| Formula | Symmetry | System | Functional | Remark | Result |
|---|---|---|---|---|---|
| tetragonal ScGe2NbO8 | I-4 | neutral vacant Ge site (site 1 of 2), 24-atom supercell | r2SCANh | - | calculated E_LUMO − E_HOMO 1.690 eV; total magnetization of the cell 4 Bohr magnetons; largest local spin magnetic moment μ_spin 0.693 Bohr magnetons |
| rhombohedral ordered W0.5Mo0.5S2 | R3m | - | r2SCAN+D3(BJ) | - | lattice parameter a 3.171 Å; lattice parameter c 36.96 Å |
| monoclinic MoW3S5Te2Se | Pm | - | rev-vdW-DF2 | - | ΔE_mix vs. Pm W3MoS5Se3 and Pm W3MoS5Te3 5.259 meV/atom |
| tetragonal MoPO5 | P4/n | neutral vacant P site, 28-atom supercell | DFT (PBEsol) | - | total magnetization of the cell 0.999 Bohr magnetons; largest local spin magnetic moment μ_spin 0.104 Bohr magnetons |
| Bi3SbSe2Te4 | Cm | - | PET-OMAD-S+D3(BJ) (machine-learned potential) | - | VRH shear modulus G 20.72 GPa; isotropic Young's modulus in the Voigt–Reuss–Hill (VRH) scheme 53.73 GPa |
| rhombohedral RuLaSrBaO6 | R3 | - | DFT-LDA | - | largest local spin magnetic moment μ_spin 1.464 Bohr magnetons |
| MgTe | - | (001) film, ~12 Å thick, outermost Te replaced by S | DFT (PBE) | - | E_vac − E_CBM 3.6 eV |
| TlI | - | sheet | DFT (PBEsol) | - | E_vac − E_CBM 2.7 eV |
| Ga2TeSe | - | neutral Se vacancy in a sheet, 36-atom cell | DFT (PBE) | - | vertical distance between the top and bottom atoms 5.141 Å; average outward relaxation of the first-neighbor shell around the defect -0.180 Å; maximum change in position of a host atom 0.210 Å |
| ZrTiS6 | Pm | - | DFT-LDA | - | V/N 18 Å³ per atom |
| tetragonal NiCoZrSi2 | I-4m2 | Zr-site Sc, substitution level 1/5 | PET-OMat-S (machine-learned potential) | - | substitutional energy 0.1 eV |
| trigonal Nb3TiHf2N6 | P3m1 | N-site Se (site 1 of 6), substitution level 1/24 | DFT (PBE) | - | substitutional energy 5.4 eV |
| triclinic In4O3Te3 | P1 | neutral vacant O site (site 3 of 3), relative to the pure elements, supercell of 30 atoms | r2SCAN meta-GGA | doubtful: the cell's symmetry or starting geometry may have kept it from a lower structure | formation energy E_f 4.2 eV |
| trigonal BiInAuNi2 | P3m1 | - | DFT-LDA | doubtful: it includes the strain energy of another functional's geometry | enthalpy of formation 0.0 eV/atom |
| Co2Cu | P-3m1 | - | MACE-MPA-0 (machine-learned potential) | without LO-TO splitting | top zone-centre optical mode 246 1/cm |
| zinc-blende ZnTe | - | Te-site Se, substitution level 1/16 | MACE-MPA-0 (machine-learned potential) | - | substitutional energy -0.3 eV |
| rhombohedral ordered Mg0.5Cd0.5Te | R3m | Mg-site Zn, -2% (0001) biaxial strain ({111} of the parent cubic lattice), 1 out of 7 replaced | MACE-MPA-0 (machine-learned potential) | - | substitutional energy 0.8 eV |
| Nb2InC MAX phase | P63/mmc | neutral In vacancy, 32-atom cell, from the pure elements | r2SCAN meta-GGA | doubtful: it includes the strain energy of another functional's geometry | formation energy E_f 2.2 eV |
| cubic Re3Al | Fm-3m | - | DFT-LDA | - | N(E) within ~0.4 eV of E_F 0.700 states/eV per atom |
| Cd2Hg2SeTe3 | P3m1 | I substituting for Se, 1 in 4 | DFT (PBEsol) | - | calculated E_LUMO − E_HOMO 0.000 eV |
| cubic Sn3Au4Sc4Ge | P-43m | - | r2SCAN meta-GGA | - | V/N 22 Å³ per atom |
| Al6GaBAs8 | P3m1 | - | MACE-MPA-0 (machine-learned potential) | - | bulk modulus B_0 79 GPa |
| orthorhombic Al3GaInAs5 (100) | Imm2 | 6.1 Å thick | DFT (PBEsol) | - | mean nearest-neighbour (NN) spacing 2.475 Å; film thickness measured between the outermost atomic centers 4.738 Å; closest atom–atom distance 2.442 Å |
| Pt4Ni4Ge3Si5 | Pm | Cu substituting for Ni (next to 4 Pt and 6 Si), 1 in 8 | rev-vdW-DF2 | doubtful: it includes the strain energy of another functional's geometry | substitutional energy 1.2 eV |
| Sn2GeSi | R3m | (11-20) surface, 8.5 Å film, hydrogen-capped | DFT (PBEsol) | - | E_vac − E_CBM 3.8 eV |
| ScIn2Al3N6 | P31m | - | optB88-vdW | - | V/N 13 Å³ per atom |
| tetragonal Ni3S4 | I4_1/amd | Ni-site Cu (4-fold site), substitution level 1/12 | DFT-LDA | doubtful: it includes the strain energy of another functional's geometry | substitutional energy 0.5 eV |
| hexagonal ordered W0.5Mo0.5N | P6_3/mmc | N-site P, substitution level 1/16 | DFT (PBEsol) | - | lattice parameter a 2.868 Å; lattice parameter c 11.46 Å; mean dopant-site bond length (CN = 6) 2.299 Å; ΔV_atom/V_atom 2.940 % |
| trigonal ordered ZnS0.5Se0.5 (11-20) | P3m1 | 3.9 Å thick | DFT (PBEsol) | - | surface energy σ 0.4 J m-2 |
| rhombohedral InCuO2 (11-20) | R3m | 5.1 Å thick | DFT (PBEsol) | - | surface energy σ 0.8 J m-2 |
| hexagonal AlZr3 (0001) | P6_3/mmc | 10.0 Å thick | optB86b-vdW | - | N(E) within ~0.2 eV of E_F 1.519 states/eV per atom |
| ferruccite (NaBF4) | - | (001) surface, 13.8 Å thick | HSE06@PBE | - | calculated minimum direct energy gap 10.34 eV |